Simulation summary

Within LDA, Sc2Se3 (R-3m) is found to have an enthalpy of formation of -1.7 eV/atom.
Within PBE, TaAl12 (#204) is found to have a mean atomic volume of 17 Å³/atom.